{"compound": "(010) PbSnSTe surface", "space_group": "Cm", "system": "thickness t = 4.3 Å", "method": "HISS", "ionization energy [eV]": 5.30}
{"compound": "Fe5Ni6Si", "space_group": "C2/m", "method": "GGA-PBEsol", "density of states within about 0.4 eV of the Fermi level [states/eV per atom]": 0.841, "spin polarisation near the Fermi level [%]": -29.28, "largest spin moment on one atom [μB]": 2.454}
{"compound": "intermetallic Ir₄Co₅", "space_group": "I4/mmm", "method": "r²SCAN+rVV10", "theoretical band gap [eV]": 0.00}
{"compound": "calcium lanthanum nickel germanide CaLaNi₄Ge₂", "space_group": "P6̄m2", "system": "(112̄0) facet, thickness t = 8.1 Å", "method": "r²SCAN", "work function [eV]": 3.67}
{"compound": "InBi", "space_group": "P4/nmm", "system": "Te substituting for In, 1 in 16", "method": "HSE", "remark": "doubtful", "substitution energy [eV]": 0.68}
{"compound": "Gd₃SbO₃", "space_group": "C2/m", "system": "Ba dopant on a Gd site (Ba_{Gd}) (site 2 of 3), 16.7% Ba-doped", "method": "HSE", "remark": "not the ground state", "net spin moment of the cell [μB]": 34.8, "largest spin moment on one atom [μB]": 6.927}
{"compound": "ordered Sn₀.₁₂₅Ge₀.₆₈₇₅Si₀.₁₈₇₅", "space_group": "Pm", "system": "neutral Si-on-Ge antisite (Si_{Ge}) (site 5 of 11), 32-atom simulation cell, with respect to the elemental phases", "method": "HSE", "remark": "doubtful: it includes the strain energy of another functional's geometry", "formation energy [eV]": 0.13}
{"compound": "MnSeTe", "space_group": "P3m1", "system": "nanosheet, 3-layer slab", "method": "DFT-LDA", "net magnetic moment [μB/atom]": 0.78}